Task: estimate the optB86b-vdW result for a bilayer of GaSe-type GaInS2 (S-Ga-In-S from the bottom) on GaSe-type GaInS2 (S-In-Ga-S from the bottom) midway between AbbA BaaB and AbbA CbbC stacking (sites lettered from the bottom, anions in capitals) (remark: not checked against measurements).
Answer: energy referenced to the AbbA BaaB stacking configuration 14.68 meV per unit cell and perpendicular distance between facing atomic planes of neighbouring layers 3.182 Å

Q: What does DFT-HSE06 give for F$_{O}$–Al$_{Y}$ in cubic yttrium oxide (#206) (in its lowest form at each charge) (remark: the supercell may bias an open shell's anisotropy; not checked against measurements)?
A: The biaxial strain coefficient of the defect formation energy ((001) plane, tensile positive), lowest value over all orientations, charge state 0 is 82 meV/%, the maximum dE_f/dε over defect orientations for biaxial tensile strain in the (001) plane, charge state 0 is 106 meV/%, the minimum ∂E$_{form}$/∂ε over orientations, uniaxial tension along [110] with lateral relaxation, charge state 0 is 13 meV/% and the highest slope of formation energy vs. tensile strain among defect orientations, uniaxial stress along [110], charge 0 is 61 meV/%.

Task: estimate the r2SCAN on r2SCAN+rVV10 geometries result for the reaction Ta-O + CH3OH → Ta-OCH3 + H-O of one molecule with one Ta-O bond in Ta$_2$O$_5$ in the amorphous state (lowest found in a search over such bonds) (remark: barely checked against measurements; a learned potential made the glass; probably about 0.2 eV too low, to judge by coupled cluster on molecules; the search is unsure in glasses with a metal; the attacked bond doesn't fully break).
Answer: relative TS energy ΔE$_{TS}$ (w.r.t. the gas-phase reactant and guest-free glass) 0.54 eV

Task: estimate the r2SCAN ΔSCF on r2SCAN+rVV10 geometries result for a Cl atom (in ClMoO2; bonded to Mo) of the adsorbed product of the step MoO2Cl2 → MoO2Cl* + Cl* on adsorbate-free Co(0001) (coverage 1.19 per nm²) (remark: its lab check passed, but had no case like this; the product may have lower forms).
Answer: Cl 2p3/2 binding energy (referenced to the Fermi level, calibrated to one measured line) 198.40 eV

Q: What does r2SCAN+rVV10 give for Sn(NMe2)4 adsorbed on Ge(100)-(2×1), with one OH and one H on each dimer, and every OH on the same side of the row (coverage 0.78 per nm², reacted: SnC8H25N4O (with OH from the surface, on Ge)) (remark: not checked against measurements; other products may be lower)?
A: The reactive adsorption energy from the gas (negative if exothermic) is -1.42 eV.

Task: estimate the r2SCAN ΔSCF result for an In atom (neighbours O at 2.09, 2.10, 2.28 and 2.29 Å; H at 1.91 Å; nearest metal Ga at 3.19 Å; 1.91 Å from the defect) at an O vacancy holding one H (charge +1; as H on metal; the missing O was bonded to 4 In; nearest metals In at 2.1 Å, In at 2.2 Å, In at 2.6 Å, In at 2.6 Å and In at 3.7 Å) in amorphous 3:1:1 indium-gallium-zinc oxide (remark: not checked against measurements; a learned potential made the glass; without the cell's charged background, about 0.2 eV higher per unit of positive charge).
Answer: ΔE$_B$(In 3d) with respect to the pristine-film In average 0.52 eV

Task: estimate the r2SCAN molecular dynamics result for one impact of a neutral 25 eV Ar atom on initially bare W(110) after adding 14.2 F per nm² (incident along the normal, aimed at a point 0.1 Å from the highest W atom, on a line that passes 1.27 Å from F 1.6 Å above the top and 1.48 Å from F 1.6 Å above the top, slab at 0 K, at the moment of the greatest force on the projectile) (remark: one trajectory, not a mean).
Answer: force experienced by the projectile 24.9 eV/Å, projectile–nearest W distance 1.83 Å, vertical distance of the projectile below the host's top atom (negative above it) -1.76 Å and kinetic energy (KE) of the impinging particle 0.47 eV

Task: estimate the HSE06-D3(BJ)//r2SCAN+rVV10 result for the reaction GeH4(g) + NH2* → NH(GeH3)* + H2(g) (exchange with a surface group; the two bonds swap partners) at a surface Ga atom on H-passivated GaN(0001), except at the reaction site (H on three top atoms in four, a neighbouring Ga bears H, 1.05 nm² cell) (remark: not checked against measurements; the surface rearranged as it relaxed).
Answer: forward barrier from an intermediate state 1.41 eV, apparent activation energy (TS relative to the separated reactants) -0.05 eV and backward barrier from an intermediate 1.18 eV

Task: estimate the DD-r2SCAN result for Tc on Ti's site in rutile TiO2 (P42/mnm) (net spin 0 μB at charge +3 and 1 μB at charge +2) (remark: depends on the cell's size; the host also self-traps holes; such values missed their lab check).
Answer: vertical emission energy for radiative hole capture at charge state +2 0.20 eV and vertical photoionisation energy for hole release from charge state +3 1.96 eV

Task: estimate the harmonic transition-state theory on r2SCAN+rVV10//rev-vdW-DF2 result for SiHCl$_3$* → SiCl$_3$* + H* on Br-precovered, Si-terminated tetragonal WSi$_2$(112) (6.4 Br/nm²) (1.24 nm² cell) (remark: the same calculation in rev-vdW-DF2 missed its lab check on clean surfaces' barriers; the layer has a lower arrangement that the search missed; the barrier may be too high, as the path starts above the reactants' lowest state; the surface itself rearranges; the layer rearranges into a higher form than its reference, and a lower one may exist; may be too fast, as any rise to the separated fragments isn't counted).
Answer: common logarithm of the reaction probability per surface collision from the gas phase at 300 °C, layer blocking not included -15.1

Q: What does PBEsol on HSE06 geometries give for Fe$_{Mg}$ in magnesium oxide (MgO) (charge 0, spin 2, about C2h symmetry, nucleus: Mg with 6 O at 2.09 to 2.10 Å, 4.22 Å from the atom with the most spin, mean of 2 alike)?
A: The C$_Q$(²⁵Mg) is -0.07 MHz and the site spin magnetisation (Voronoi-cell integration) is 0.005 electrons.

Q: What does ωB97X-D3(BJ) give for the gas-phase protolysis Mo((CH3)3CN)2(N(CH3)2)2 + HI → Mo((CH3)3CN)2(N(CH3)2)I + HN(CH3)2?
A: The entropy of reaction at 298 K and 1 bar is 17.2 J/(mol K) and the zero-point vibrational energy contribution to the heat of reaction is 18.0 kJ mol⁻¹.

Q: What does r2SCAN+rVV10 with HSE06 band edges give for interstitial Ni in gamma-InSe (R3m) (in the growth that favours it most, with chemical potentials relative to the elements of 0 eV for Ni) (remark: a lower state may be missing; not checked against measurements)?
A: The defect formation energy of the +2 charge state for E$_F$ at the valence band edge is 1.23 eV, the defect formation energy of the +1 charge state for E$_F$ at the valence band edge is 0.81 eV, the defect formation energy of the 0 charge state for E$_F$ at the valence band edge is 1.15 eV, the defect formation energy of the -1 charge state for E$_F$ at the valence band edge is 3.07 eV and the formation energy ΔE$_f$ with the Fermi level at the center of the bandgap is 1.15 eV.

Q: What does r2SCAN ΔSCF on r2SCAN+rVV10 geometries give for a Cl atom (in Cl3Si; bonded to Si, and to Zr of the surface; Cl-Si 2.13 Å, Cl-surface Zr 3.11 Å) of the adsorbed product of the step SiCl3* → SiCl2* + Cl* (earlier: Si2Cl6 dissociates at its bond to SiCl3; SiCl3 = trichlorosilyl) on clean ($\bar{1}$11)-oriented monoclinic ZrO$_2$ surface (coverage 0.75 per nm²) (remark: not checked against measurements; the product may have lower forms)?
A: The chemical shift ΔE$_b$ of the chlorine 2p3/2 binding energy relative to chlorine bonded to silicon in Si$_2$Cl$_6$ vapour is -2.69 eV, the Cl 2p3/2 CLS in the initial-state approximation, relative to Cl bonded to Si in isolated Si$_2$Cl$_6$ molecules is -1.30 eV and the final-state term of ΔBE(Cl 2p3/2) vs. gas-phase Si$_2$Cl$_6$ (reference Cl bonded to Si) is -1.39 eV.

Task: estimate the DFT-r2SCAN result for Y$_{Ge}$–Si$_{Ge}$ in alpha-quartz germanium dioxide (#152) (charge -1, C1 symmetry, local vibrational mode: the 7th highest of 7, in a phonon gap) (remark: the structure may be metastable in r2SCAN).
Answer: fractional contribution to the mode's kinetic energy from the larger contributor of 2 oxygen atoms 1.64 Å from the defect's silicon 0.21, mode kinetic energy fraction on O at 1.58 Å from the defect's Si 0.18, fraction of the mode's kinetic energy localized on the defect's Si atom 0.14, fractional contribution to the mode's kinetic energy from the smaller contributor of 2 oxygen atoms 1.64 Å from the defect's silicon 0.14, modal KE fraction (nearby Ge, higher value of 2) 0.05 and mode kinetic energy fraction on O at 1.65 Å from the defect's Si 0.05

Q: What does HSE06 ΔSCF on r2SCAN+rVV10 geometries give for an N atom (in H3N2; bonded to 2 H and N, and to In of the surface) of the adsorbed product of the step N2H4 → NHNH2* + H* (N2H4 dissociates at a bond to H) on bare InP(110) (coverage 0.68 per nm²) (remark: its lab check passed, but had no case like this; the product may have lower forms)?
A: The E$_B$(N 1s) (adsorbate-free surface E$_{vac}$ = 0, calibrated to one experimental line) is 404.88 eV.

Task: estimate the r2SCAN on r2SCAN+rVV10 geometries result for an unsupported 6-cation-layer (001) slab cleaved from ferroelectric o-HfO$_2$ (Pca21) (polar axis c, 1×2 cell, with 2 × (OH⁻ added on the positive face and H⁺ added on the negative face), doped with 1 Ca for Hf and 1 O vacancy per 52 Å² cell, dopants in the middle layers) (remark: not checked against measurements; includes a lasting rearrangement of the host; includes a rearrangement of a face).
Answer: E$_{sol}$(Ca) per Ca, rocksalt CaO absorbed, monoclinic HfO$_2$ expelled -0.171 eV per Ca

Task: estimate the transition-state theory on r2SCAN+rVV10 result for the reaction O-H* + MoCl5 → O-MoCl4* + HCl (first ligand exchange) on hydroxylated m-HfO$_2$($\bar{1}$11) (2.3 terminal OH nm⁻², 2.3 bridging OH nm⁻²) (1.31 nm² cell) (remark: this method missed its lab check on barriers; a higher saddle may lie on the way; a lower path may exist; other bonds change too).
Answer: log₁₀ of the first-order rate constant for reaction from the adsorbed state, in s⁻¹, at 100 °C -2.1, log₁₀ of the first-order rate constant for reaction from the adsorbed state, in s⁻¹, at 200 °C 1.2, log₁₀ of the first-order rate constant for reaction from the adsorbed state, in s⁻¹, at 300 °C 3.4 and log₁₀ of the first-order rate constant for reaction from the adsorbed state, in s⁻¹, at 400 °C 4.9

Task: estimate the DFT-HSE06 result for V_O with added N near the a-HfO$_2$/a-InGaZn$_4$O$_7$ interface (1.0 Å into the amorphous HfO2 from interface 1) (remark: one site in one model; a metastable level; a nearby site is lower; a lower state of another sort isn't counted; includes a wider rearrangement of the stack; this method missed its lab check).
Answer: thermodynamic charge-state transition energy (+4/+3) measured from the valence band top of amorphous InGaZn$_4$O$_7$ 1.40 eV

Task: estimate the r2SCAN-D4//ωB97X-D3(BJ) result for the gas-phase oxidative addition Ir(C2H4)(acac) + CH4 → IrH(C2H4)(acac)(CH3) (acac: acetylacetonate) (remark: the same calculation in ωB97M-V missed its lab check on transition metals' reaction enthalpies).
Answer: Δ$_r$H(298 K) -105.3 kJ mol⁻¹

Q: What does DFT-PBEsol give for randomly distributed substitutional Sb on Si sites in cobalt disilicide (CoSi$_2$) (#225) (2.9 per 100 lattice sites, or 4% of the Si sites)?
A: The g(E$_F$), electronic density of states per atom at the Fermi level is 0.31 states/(eV atom).

Task: estimate the RPBE//rev-vdW-DF2 result for HCl(ads) → Cl(ads) + H(ads) on Mo(321) with 7.2 Cl atoms per nm² preadsorbed (1.11 nm² cell) (remark: not checked against measurements).
Answer: ΔE$_r$ (each adsorbed species calculated separately) -1.52 eV

Q: What does binary-encounter-Bethe (BEB) theory on G0W0 levels//ωB97X-D3(BJ) give for gaseous Zn(OSiMe3) (name: (trimethylsiloxo)zinc) (remark: this method missed its lab check)?
A: The maximum total electron-impact ionization cross section is 17.9 Å².

Task: estimate the ωB97M-V/SMD//B3LYP-D4 result for the water-induced splitting of the Si–N linkage of Si(OH)$_3$-NHSiH$_3$ (a molecular model of silicon nitride) in aqueous media (2 further explicit waters, in pure water, an alternative to the lowest path found, associative path) (remark: this method missed its lab check; ωB97M-V's Si-N barriers are far below those from measured etch rates).
Answer: ΔG‡ at 25 °C (maximum rise in G from the reactants or any prior minimum) 102.5 kJ mol⁻¹

Task: estimate the DFT-r2SCAN result for an O atom (bonded to 3 In; 2.74 Å from the defect) at an O vacancy (charge +2; the missing O was bonded to 2 In and 2 Ga; nearest metals Ga at 2.0 Å, Ga at 2.1 Å, In at 2.4 Å, In at 2.5 Å and Ga at 3.2 Å) in In-Ga-O in the amorphous phase (In:Ga at. ratio 1:1) (remark: such values missed their lab check; a learned potential made the glass).
Answer: C_Q(¹⁷O) 4.35 MHz and electric-field-gradient (EFG) asymmetry η 0.63

Task: estimate the DFT-PBEsol result for the band of the antisymmetric C-H stretch of CH3 bonded to N (the higher in wavenumber of 2 such; 2 modes per cell) at the reacting site before the step O-H* + (O)2Hf(C5H5)(NMe2)* → (O)3Hf(C5H5)* + HNMe2 (earlier: HfCp(NMe2)3 binds at O-H and loses NMe2 as HNMe2, then the grafted group loses NMe2 as HNMe2 to another O-H) on a-SiO$_2$ (4.1 OH/nm²) (1.5 nm² cell) (remark: such values missed their lab check in r2SCAN+rVV10; one small patch, and a learned potential made the glass).
Answer: harmonic freq. (intensity-weighted avg.) 3000 cm⁻¹

Q: What does r2SCAN+rVV10 on rescaled rev-vdW-DF2 geometries give for Zn_Cu in Cu(100) (site depth 5.4 Å) (remark: the same calculation in rev-vdW-DF2 missed its lab check on pure metals)?
A: The reaction energy ΔE for host + Zn(s) → Zn-substituted host + Cu(s) is -0.27 eV.

Q: What does RPBE on rescaled r2SCAN geometries give for He trapped at a vacancy of Mo in Mo3Si (Pm-3n) (He next to 2 Mo and 4 Si) (remark: not checked against measurements)?
A: The binding energy E$_b$ between the vacancy and the He interstitial (zero-point vibrations omitted, positive if binding is favourable) is 4.04 eV and the energy released when the vacancy captures an interstitial He atom (positive if exothermic, with r²SCAN zero-point correction) is 4.04 eV.

Task: estimate the LAK on r2SCAN geometries result for an In atom (neighbours O at 2.13, 2.16, 2.19 and 2.20 Å; H at 1.83 Å; nearest metal Ga at 3.04 Å; 1.82 Å from the defect) at an O vacancy holding one H (charge -1; as H on metal; the missing O was bonded to 4 In; nearest metals In at 2.0 Å, In at 2.2 Å, In at 2.4 Å, In at 2.6 Å and Ga at 3.4 Å) in amorphous In-Ga oxide (In:Ga = 2:1) (remark: such values missed their lab check, which had only other elements; a learned potential made the glass; it may ionize in a larger cell; metals trap two of the electrons, and in HSE06 such forms are almost never as stable as charge +1; includes a lasting rearrangement of the glass).
Answer: C_Q(¹¹⁵In) -181 MHz and electric-field-gradient (EFG) asymmetry η 0.87

Task: estimate the r2SCAN+rVV10 result for a shorted capacitor of tetragonal (P4mm) BaTiO3 (001) on SrO-ended SrRuO3(001) and under TiN(001) (17 cation planes thick, ending in TiO2, cubic perovskite SrRuO3 and rock-salt TiN strained to fit the film, abrupt single-domain model, polarized away from the top interface, reached by spontaneous reversal from the opposite polarity) (remark: not checked against measurements; the top electrode is strained by up to 6.1%).
Answer: out-of-plane strain at the film center relative to bulk with the same in-plane lattice parameters 0.2 %

Task: estimate the rev-vdW-DF2 result for Sc in place of one Al atom 4.3 Å below the Al/Rh-terminated RhAl(110) surface.
Answer: z(Sc) − z(top atoms of clean surface) -4.28 Å, off-site displacement of Sc 0.03 Å, d$_{min}$(Sc–Rh) 2.61 Å, d$_{min}$(Sc–Al) 3.00 Å, Bader charge of the scandium atom 1.43 e and maximum host-atom displacement 0.10 Å

Q: What does rev-vdW-DF2 on r2SCAN+rVV10 geometries give for the reaction W-O + HCl → W-Cl + H-O of one molecule with one W-O bond in WO$_3$ in the amorphous state (at one 1.81 Å bond picked as typical, with the attacked W bonded to 4 O, and the leaving O to 2 W at an angle of 124° to the bond) (remark: barely checked against measurements; a learned potential made the glass; its cells are open ones, with large voids; probably about 0.2 eV too low, to judge by coupled cluster on molecules; the search is unsure in glasses with a metal; the attacked bond doesn't fully break)?
A: The relative TS energy ΔE$_{TS}$ (w.r.t. the gas-phase reactant and guest-free glass) is 0.60 eV and the energy barrier relative to the most stable pre-reaction complex at the bond is 1.08 eV.